First-principles data

Within DFT-r2SCAN, orthorhombic Ni3Ir (space group Cmmm) is found to have an unscreened plasma frequency of 6.15 eV, a Fermi-surface rms average of vF of 4.13 ×10⁵ m/s, a bulk resistivity × electron mean free path of 6.19 ×10⁻¹⁶ Ω m², a minimum plasma frequency of 5.48 eV, a maximum plasma energy ħω_p of 7.16 eV and a ρ0λ along the best axis of 4.76 ×10⁻¹⁶ Ω m².
tetragonal Ba3Rh2O7 (space group I4/mmm) was studied in DFT-r2SCAN, where its unscreened plasma frequency equals 2.91 eV, its Fermi-surface rms average of vF equals 3.10 ×10⁵ m/s, its bulk resistivity × electron mean free path equals 20.0 ×10⁻¹⁶ Ω m², its minimum plasma frequency equals 0.12 eV, its maximum plasma energy ħω_p equals 3.57 eV and its ρ0λ along the best axis equals 13.3 ×10⁻¹⁶ Ω m².
Within DFT-r2SCAN, tetragonal CaRh2Ge2 (space group I4/mmm) is found to have an unscreened plasma frequency of 4.40 eV, a Fermi-surface rms average of vF of 7.00 ×10⁵ m/s, a bulk resistivity × electron mean free path of 18.4 ×10⁻¹⁶ Ω m², a minimum plasma frequency of 3.86 eV, a maximum plasma energy ħω_p of 5.31 eV and a ρ0λ along the best axis of 14.3 ×10⁻¹⁶ Ω m².
Within DFT-r2SCAN, tetragonal Pd6In2B (space group P4/mmm) is found to have an unscreened plasma frequency of 3.67 eV, a Fermi-surface rms average of vF of 4.52 ×10⁵ m/s, a bulk resistivity × electron mean free path of 18.5 ×10⁻¹⁶ Ω m², a minimum plasma frequency of 3.26 eV, a maximum plasma energy ħω_p of 3.86 eV and a ρ0λ along the best axis of 17.0 ×10⁻¹⁶ Ω m².
tetragonal Ti2PdCu (space group P4/mmm) was studied in DFT-r2SCAN, where its unscreened plasma frequency equals 5.14 eV, its Fermi-surface rms average of vF equals 4.42 ×10⁵ m/s, its bulk resistivity × electron mean free path equals 8.62 ×10⁻¹⁶ Ω m², its minimum plasma frequency equals 5.06 eV, its maximum plasma energy ħω_p equals 5.30 eV and its ρ0λ along the best axis equals 8.50 ×10⁻¹⁶ Ω m².
tetragonal TiFeCo6 (space group P4/mmm) was studied in DFT-r2SCAN, where its unscreened plasma frequency equals 4.34 eV, its Fermi-surface rms average of vF equals 3.71 ×10⁵ m/s, its bulk resistivity × electron mean free path equals 11.0 ×10⁻¹⁶ Ω m², its minimum plasma frequency equals 4.11 eV, its maximum plasma energy ħω_p equals 4.77 eV and its ρ0λ along the best axis equals 8.38 ×10⁻¹⁶ Ω m².
Within DFT-r2SCAN, orthorhombic FeRuP (space group Pnma) is found to have an unscreened plasma frequency of 1.59 eV, a Fermi-surface rms average of vF of 1.52 ×10⁵ m/s, a bulk resistivity × electron mean free path of 32.0 ×10⁻¹⁶ Ω m², a minimum plasma frequency of 1.48 eV, a maximum plasma energy ħω_p of 1.67 eV and a ρ0λ along the best axis of 29.7 ×10⁻¹⁶ Ω m².
SrMg2Au3 (space group Cmcm) was studied in DFT-r2SCAN, where its unscreened plasma frequency equals 4.42 eV, its Fermi-surface rms average of vF equals 6.71 ×10⁵ m/s, its bulk resistivity × electron mean free path equals 17.9 ×10⁻¹⁶ Ω m², its minimum plasma frequency equals 4.17 eV, its maximum plasma energy ħω_p equals 4.86 eV and its ρ0λ along the best axis equals 15.1 ×10⁻¹⁶ Ω m².
rhombohedral Ca4MgNb3N8 (space group R-3m) was studied in DFT-r2SCAN, where its unscreened plasma frequency equals 3.17 eV, its Fermi-surface rms average of vF equals 5.62 ×10⁵ m/s, its bulk resistivity × electron mean free path equals 27.5 ×10⁻¹⁶ Ω m², its minimum plasma frequency equals 2.94 eV, its maximum plasma energy ħω_p equals 3.28 eV and its ρ0λ along the best axis equals 26.2 ×10⁻¹⁶ Ω m².
Within DFT-r2SCAN, hexagonal Mn4ZnC2P (space group P-6m2) is found to have an unscreened plasma frequency of 2.42 eV, a Fermi-surface rms average of vF of 3.62 ×10⁵ m/s, a bulk resistivity × electron mean free path of 31.3 ×10⁻¹⁶ Ω m², a minimum plasma frequency of 1.82 eV, a maximum plasma energy ħω_p of 2.67 eV and a ρ0λ along the best axis of 25.8 ×10⁻¹⁶ Ω m².
monoclinic ZrTaS4 (space group P2/m) was studied in r²SCAN+rVV10, where its unscreened plasma frequency equals 3.40 eV, its Fermi-surface rms average of vF equals 5.11 ×10⁵ m/s, its bulk resistivity × electron mean free path equals 22.4 ×10⁻¹⁶ Ω m², its minimum plasma frequency equals 1.09 eV, its maximum plasma energy ħω_p equals 4.38 eV and its ρ0λ along the best axis equals 14.1 ×10⁻¹⁶ Ω m².
Within DFT-r2SCAN, FrEuF3 (space group Pm-3m) is found to have an unscreened plasma frequency of 0.82 eV, a Fermi-surface rms average of vF of 1.61 ×10⁵ m/s, a bulk resistivity × electron mean free path of 246 ×10⁻¹⁶ Ω m² and a spin polarization of the current of 44 %.